Calculated properties

The band of the antisymmetric Si-O stretch of O bonded to two Si and Y (one mode per cell) at the reacting site after the step Y-O-H* + HfCl4 → Y-O-HfCl3* + HCl (earlier: YCp3 binds at O-H and loses Cp as CpH, then H2O replaces the grafted group's Cp with OH, releasing CpH (twice)) on hydroxylated α-cristobalite SiO2(101) (single silanols, 4.9 OH/nm²) (computational cell 1.6 nm² in area) was studied in GGA-PBEsol (remark: not checked against measurements; another conformer than in r2SCAN+rVV10; one OH had gained or lost an atom beforehand, which the equation doesn't show; the product may have lower forms; rough, from few k-points), where its infrared intensity (per cell, summed over both in-plane directions) equals 590 km/mol.
The band of the Hf-Cl stretch of Cl bonded to Hf (2 modes per cell) at the reacting site after the step HfCl4 → HfCl3* + Cl* on clean (111) surface of iridium (computational cell 1.0 nm² in area) was studied in r2SCAN+rVV10 (remark: not checked against measurements; the product may have lower forms), where its infrared intensity (per cell, field normal to the surface) equals 23 km/mol.
The band of the antisymmetric deformation of SiH3 bonded to O (the lower in wavenumber of 2 such; one mode per cell) at the reacting site before the step O-SiH3* + H2O → O-SiH2(OH)* + H2 (earlier: SiH3(NiPr2) binds at O-H and loses NiPr2 as HNiPr2) on amorphous InGaZnO4 slab bearing 6.9 OH per square nanometer of surface (computational cell 1.2 nm² in area) was studied in rev-vdW-DF2 (remark: not checked against measurements; one small patch, and a learned potential made the glass), where its infrared intensity (per cell, field normal to the surface) equals 3.0 km/mol.
The band of the bend of OH bonded to two Al (mixed with the bend of OH bonded to two Al and Mo; the highest in wavenumber of 7 such; one mode per cell) at the reacting site before the step O-H* + (O)2MoF4* → (O)3MoF3* + HF (earlier: MoF6 binds at O-H and loses F as HF, then the grafted group loses F as HF to another O-H) on hydroxyl-terminated α-Al2O3(0001) (15.3 μ-OH/nm²) (computational cell 1.4 nm² in area) was studied in GGA-PBEsol (remark: not checked against measurements; rough, from few k-points), where its infrared intensity (per cell, summed over both in-plane directions) equals 250 km/mol.
Within GGA-PBEsol, the band of the symmetric N-H stretch of NH2 bonded to Si (2 modes per cell) at the reacting site before the step N-H* + SiMe3(NMe2) → N-SiMe3* + HNMe2 on amorphous Si3N4 with 4.3 NH2 and 4.3 NH per nm² (1.2 nm² cell) (remark: not checked against measurements; one small patch, and a learned potential made the glass; rough, from few k-points) is found to have an infrared intensity (per cell, summed over both in-plane directions) of 9.1 km/mol.
The band of the Mo-Cl stretch of Cl bonded to Mo (one mode per cell) at the reacting site after the step MoO2Cl2 → MoO2Cl* + Cl* on clean (0001) surface of cobalt (computational cell 0.8 nm² in area) was studied in rev-vdW-DF2 (remark: not checked against measurements; the product may have lower forms), where its infrared intensity (per cell, field normal to the surface) equals 27 km/mol.
Within r2SCAN+rVV10, the band of the antisymmetric deformation of CH3 bonded to Al (2 modes per cell) at the reacting site after the step AlHMe2 → AlMe2* + H* on clean (110) surface of molybdenum (computational cell 1.1 nm² in area) (remark: not checked against measurements; the product may have lower forms) is found to have an infrared intensity (per cell, field normal to the surface) of 1.0 km/mol.
The band of the antisymmetric Ru-O stretch of O bonded to C and three Ru (one mode per cell) at the reacting site after the step MeOH → OMe* + H* (MeOH dissociates at a bond to H) on Ru(0001), with a quarter layer of O in hcp hollows (2×2) (1.0 nm² cell) was studied in GGA-PBEsol (remark: not checked against measurements; the product may have lower forms), where its infrared intensity (per cell, field normal to the surface) equals 0.3 km/mol.
Within r2SCAN+rVV10, the band of the Hf-O stretch of O bonded to Hf and Zr (one mode per cell) at the reacting site before the step O-HfCl3* + H2O → O-HfCl2(OH)* + HCl (earlier: HfCl4 binds at O-H and loses Cl as HCl) on hydroxylated (-111)-oriented monoclinic ZrO2 surface with 4.5 × 10¹⁴ bridging OH/cm² (computational cell 1.3 nm² in area) (remark: not checked against measurements) is found to have an infrared intensity (per cell, field normal to the surface) of 53 km/mol.
Within rev-vdW-DF2, the band of the bend of SiH bonded to three Si (4 modes per cell) beside the reacting site before the step SiH2Cl2(g) → SiHCl2* + H* (at two bonded surface atoms (bare Si and bare Si)) on otherwise hydrogen-covered silicon (110) face (computational cell 1.3 nm² in area) (remark: not checked against measurements) is found to have an infrared intensity (per cell, field normal to the surface) of 2.5 km/mol.
The band of the In-Cl stretch of Cl bonded to In (one mode per cell) at the reacting site after the step MoO2Cl2 → MoO2Cl* + Cl* on bare InAs(110) (1.6 nm² cell) was studied in r2SCAN+rVV10 (remark: not checked against measurements; the product may have lower forms), where its infrared intensity (per cell, field normal to the surface) equals 6.1 km/mol.
The band of the Si-H stretch of SiH bonded to three Ge (one mode per cell) at the reacting site before the step Si-H* + Hf(NEtMe)4 → Si-Hf(NEtMe)3* + HNEtMe on Si0.5Ge0.5(100)-(2×1) at 1 ML H coverage (one H on each dimer atom) (computational cell 1.2 nm² in area) was studied in r2SCAN+rVV10 (remark: not checked against measurements; one random arrangement of the alloy), where its infrared intensity (per cell, field normal to the surface) equals 20 km/mol.